Calculated properties

Calculations on the reaction InMe3 → InMe2* + Me* (InMe3 = trimethylindium) at a full inhibitor layer of butanethiol (bound by BuSH → C4H9S* + ½ H2; 5.6 per nm²), less one molecule per cell, on bare TiN(100) (1.78 nm² cell, gas at 10 Pa) with transition-state theory on r2SCAN+rVV10 (remark: not checked against measurements; from a constrained structure, not a true saddle; its electronic state is in doubt; other bonds change too; the inhibitors move aside, over an unknown barrier; the product can fall back, so it assumes a further step that takes 1 s; the reference layer relaxed to a lower form; the top may be a constrained point on the way into the layer; with estimated vibrations) yield a base-10 logarithm of the per-site net rate in s⁻¹ at 150 °C, assuming no competing reactions of -14.0, a base-10 logarithm of the per-site net rate in s⁻¹ at 250 °C, assuming no competing reactions of -14.1 and a base-10 logarithm of the per-site net rate in s⁻¹ at 350 °C, assuming no competing reactions of -14.1.
With optB88-vdW//r2SCAN+rVV10, we obtain for the reaction Ru(tmm)(CO)3 → Ru(tmm)(CO)2* + CO* (Ru(tmm)(CO)3 = tricarbonyl(trimethylenemethane)ruthenium) at a full inhibitor layer of diethyl sulfide (bound by Et2S → C2H5S* + C2H5*; 2.5 per nm²) on clean Ru(0001) surface (supercell area of 1.57 nm²) (remark: not checked against measurements; the inhibitors move aside, over an unknown barrier; the top may be a constrained point on the way into the layer) a ΔE‡ relative to the separated reactants of 0.37 eV and a change in transition-state energy due to the inhibitor (inhibited − uninhibited, most favorable site on each) of 3.52 eV.
With r2SCAN+rVV10, we obtain for the reaction Ru(C6H6)(chd) → C12H13Ru* + H* (by C-H scission; Ru(C6H6)(chd) = (benzene)(1,3-cyclohexadiene)ruthenium) at a full inhibitor layer of butanethiol (bound by BuSH → C4H9S* + ½ H2; 6.1 per nm²), less one molecule per cell, on clean Cu(111) surface (supercell area of 1.48 nm²) a TS bond length of the reacting C–H pair of 1.91 Å, a TS bond length of the reacting H–Cu pair of 1.62 Å and a TS bond length of the reacting C–Cu pair of 2.08 Å.
Calculations on the reaction [C6H6N]* + GaMe3 → Me* + [C6H6N]GaMe2 (GaMe3 = trimethylgallium) at a full inhibitor layer of aniline (bound by aniline + OH* → C6H6N* + H2O; 4.2 per nm²), less one molecule per cell, on a-HfO2 (6.7 OH/nm²) (supercell area of 1.19 nm²) with optB88-vdW//r2SCAN+rVV10 (remark: not checked against measurements; one patch of a glass that a learned potential made) yield a net reaction energy with reactants and products at infinite separation of 1.04 eV.
With r2SCAN+rVV10, we obtain for bis(N,N'-diisopropylacetamidinato)cobalt adsorbed on methylated a-SiO2 representing SiOCH, with surface densities of 2.8 nm⁻² for Si-CH3 and 1.4 nm⁻² for OH (supercell area of 1.45 nm²) (remark: one patch of a glass that a learned potential made; the slab may have a lower form) a change in surface dipole moment per simulation cell upon adsorption (positive when its positive end faces outward) of 0.36 e Å, a shift in the adsorption energy due to zero-point vibrations of 0.05 eV and a harmonic adsorption entropy at 250 °C and 1 bar of -236 J/(mol K).
Calculations on the reaction [C4H9S]* + SiH(NMe2)3 → NMe2* + [C4H9S]SiH(NMe2)2 (SiH(NMe2)3 = tris(dimethylamino)silane) at a full inhibitor layer of butanethiol (bound by BuSH → C4H9S* + ½ H2; 6.1 per nm²), less one molecule per cell, on clean W(110) surface (supercell area 1.48 nm², p_gas = 10 Pa) with transition-state theory on rev-vdW-DF2//r2SCAN+rVV10 (remark: not checked against measurements; from a constrained structure, not a true saddle; the final products' energy is unknown; the reference layer relaxed to a lower form; with estimated vibrations) yield a base-10 logarithm of the per-site net rate in s⁻¹ at 150 °C, assuming no competing reactions of -54.9, a base-10 logarithm of the per-site net rate in s⁻¹ at 250 °C, assuming no competing reactions of -45.2 and a base-10 logarithm of the per-site net rate in s⁻¹ at 350 °C, assuming no competing reactions of -38.6.
Calculations on the reaction Al(iBu)3 → Al(iBu)2* + iBu* (Al(iBu)3 = triisobutylaluminium) at a full inhibitor layer of butanethiol (bound by BuSH → C4H9S* + ½ H2; 5.9 per nm²), less one molecule per cell, on bare Mo(110) (1.54 nm² cell, gas at 10 Pa) with transition-state theory on r2SCAN+rVV10 (remark: not checked against measurements; a surface atom is drawn up, over an unknown barrier; from a constrained structure, not a true saddle; with estimated vibrations) yield a lg(A/s⁻¹) for the forward reaction of the adsorbed reactant, T = 250 °C of 11.9 and a lg(k/s⁻¹) for the reaction starting from the adsorbed state, 250 °C of -44.3.
Calculations on the reaction Ru(CO)3(tmm·H)* + H2 → RuH(CO)3* + tmm·H2 on Si(100)-(2×1), with one H on each dimer atom, carrying the product of Si-H* + Ru(tmm)(CO)3 → Si-Ru(CO)3(tmm·H)* (supercell area 1.18 nm², p_gas = 10 Pa) with transition-state theory on r2SCAN+rVV10 (remark: not checked against measurements; the precursor's own reaction is doubtful) yield a 250 °C desorption rate constant of the gaseous product, as log10(k/s⁻¹) of 7.3 and a log10 γ (γ = reaction probability per collision) at 250 °C of -13.4.